With r2SCAN+SOC, we obtain for a v_{Ba}^0 center in BaGe2Sr (Pmc21) (32-atom cell) a density of states within about 0.4 eV of the Fermi level of 0.319 states/eV per atom.
Calculations on PdPt7Te12 (Pm) with r²SCAN yield a density of states within about 0.4 eV of the Fermi level of 0.311 states/eV per atom.
With HSE06, we obtain for a Mg_{Ta} center in L12 Co3Ta (Pm-3m) (1 in 8) a density of states within about 0.4 eV of the Fermi level of 0.283 states/eV per atom.
Calculations on Cs2HgF5 (P4/mmm) with BEEF-vdW yield a density of states within about 0.4 eV of the Fermi level of 0.441 states/eV per atom.
With SOGGA, we obtain for a Zr_{Hf} center in Cr3Hf2Si (P63/mmc) (1 in 12) a density of states within about 0.4 eV of the Fermi level of 0.923 states/eV per atom.
Calculations on Sn substituting for Au in purple plague (AuAl2) (Fm-3m) (1 in 16) with r²SCAN (remark: doubtful) yield a density of states within about 0.4 eV of the Fermi level of 0.280 states/eV per atom.
With GGA-PBEsol, we obtain for a Pt_{Au}^0 center (site 5 of 5) in Au15Pt (P-6m2) (32-atom cell) a density of states within about 0.4 eV of the Fermi level of 0.353 states/eV per atom.
With r²SCAN, we obtain for an Al_{Zn} center in BaPtZn (P63/mmc) (25% Al) a density of states within about 0.4 eV of the Fermi level of 0.505 states/eV per atom.
Calculations on a Te_{Se} center (6-fold site) in Ba3MgSe8Y3 (R-3m) (1 in 16) with GGA-PBEsol yield a density of states within about 0.4 eV of the Fermi level of 0.209 states/eV per atom.
With vdW-DF-cx, we obtain for a v_{Se}^0 center (site 7 of 7) in SSe7Ta2W2 (Pm) (24-atom cell) a density of states within about 0.4 eV of the Fermi level of 0.471 states/eV per atom.
Calculations on a Pt_{Ru} center in Ni7Ru (Fm-3m) (1 in 4) with GGA-PBEsol yield a density of states within about 0.4 eV of the Fermi level of 1.618 states/eV per atom, a spin polarisation near the Fermi level of -35.76 %, a net spin moment of the cell of 15.1 μB and a largest spin moment on one atom of 0.801 μB.
With optPBE-vdW, we obtain for TaCoGe (P-43m) (remark: doubtful: the average over energy may be far from the value at the Fermi level itself, and can even change the other way) a density of states within about 0.4 eV of the Fermi level of 0.598 states/eV per atom.
Calculations on a Mg_{Sc} center in Ge6Os7Sc4 (Im-3m) (1 in 8) with SOGGA yield a density of states within about 0.4 eV of the Fermi level of 0.737 states/eV per atom.
With SOGGA11, we obtain for an Y_{Zn}^0 center in RuYZn4 (F-43m) (24-atom cell) a density of states within about 0.4 eV of the Fermi level of 0.440 states/eV per atom.
With HSE06, we obtain for a v_{Ir}^0 center in Al3IrRh2 (P4/mmm) (24-atom cell) a density of states within about 0.4 eV of the Fermi level of 0.228 states/eV per atom.
Calculations on As substituting for Ge (4-fold site) in Ca2Ir4InGe3 (P-4m2) (16.7% As) with LDA yield a density of states within about 0.4 eV of the Fermi level of 0.444 states/eV per atom.
With LAK, we obtain for a Cd_{Cu} center in Al3Cu2 (P-3m1) (1 in 12) a density of states within about 0.4 eV of the Fermi level of 0.238 states/eV per atom.
Calculations on SrBiAs (C2/c) with HSE06 (remark: doubtful) yield a density of states within about 0.4 eV of the Fermi level of 0.264 states/eV per atom.
Calculations on MgPt6Ti (P4/mmm) with GGA-PBEsol yield a density of states within about 0.4 eV of the Fermi level of 0.568 states/eV per atom.
With HSE12, we obtain for Fe4PdPt (F-43m) a density of states within about 0.4 eV of the Fermi level of 0.314 states/eV per atom, a spin polarisation near the Fermi level of -38.08 % and a largest spin moment on one atom of 3.098 μB.
With r²SCAN, we obtain for a C_{i}^0 center in La3OZn (Imma) (30-atom cell) (remark: doubtful: the cell, or its vacuum, may be too small for this result) a density of states within about 0.4 eV of the Fermi level of 0.667 states/eV per atom.
Calculations on a Ga_{Zn} center (12-fold site) in Hf3NZn3 (Fd-3m) (1 in 12) with OFR2 yield a density of states within about 0.4 eV of the Fermi level of 0.570 states/eV per atom.
With HSE12s, we obtain for a Pb_{Bi} center in BiPtSe (P213) (1 in 8) a density of states within about 0.4 eV of the Fermi level of 0.360 states/eV per atom.
Calculations on Ir2Pt (Cmcm) with MS1 yield a density of states within about 0.4 eV of the Fermi level of 1.147 states/eV per atom.
With BEEF-vdW, we obtain for a Ni_{Co} center (site 3 of 3) in Co5Fe9Mn2 (P4/mmm) (1 in 10) a density of states within about 0.4 eV of the Fermi level of 0.868 states/eV per atom, a spin polarisation near the Fermi level of -1.08 %, a net spin moment of the cell of 68.11 μB and a largest spin moment on one atom of 2.550 μB.
With HSE06, we obtain for a Zn_{W} center in ditungsten boride (W2B) (I4/mcm) (1 in 16) a density of states within about 0.4 eV of the Fermi level of 0.375 states/eV per atom.
With LDA, we obtain for a Ca_{i}^0 center in AlAuCaSr (Amm2) (24-atom cell) a density of states within about 0.4 eV of the Fermi level of 0.631 states/eV per atom.
Calculations on Nb substituting for Zr in ZrCu2Ga (P63/mmc) (1 in 8) with HSE06 yield a density of states within about 0.4 eV of the Fermi level of 0.310 states/eV per atom.
With HSE06, we obtain for AlAs2B6P5 (Cm) a density of states within about 0.4 eV of the Fermi level of 0.098 states/eV per atom.
Calculations on AlCu2Ti (Fm-3m) with r2SCAN+rVV10 yield a density of states within about 0.4 eV of the Fermi level of 0.405 states/eV per atom.
With HISS, we obtain for a Fe_{Pd} center in AgPd2Zn (Fm-3m) (1 in 16) a density of states within about 0.4 eV of the Fermi level of 0.196 states/eV per atom, a spin polarisation near the Fermi level of 2.39 %, a net spin moment of the cell of 2.961 μB and a largest spin moment on one atom of 3.124 μB.
Calculations on N substituting for C in Sn2Ge3C (P3m1) (1 in 4) with rMS-RPBEl yield a density of states within about 0.4 eV of the Fermi level of 0.172 states/eV per atom.